Calculated properties

| Crystal | Symmetry | System | Functional | Cleavage energy E_cl [J/m^2] |
|---|---|---|---|---|
| PbZrBr6 | P312 | sheet, 2 layers | r2SCAN+D3(BJ) | 0.2 |
| Janus SnSSe | P3m1 | sheet, 4 layers | PBE+D3 | 0.3 |
| CdCl2 | R-3m | sheet, 2 layers | PBEsol+D3 | 0.3 |
| MgAl2H8 | P-3m1 | sheet, 1 layer | DFT (LDA) | 0.5 |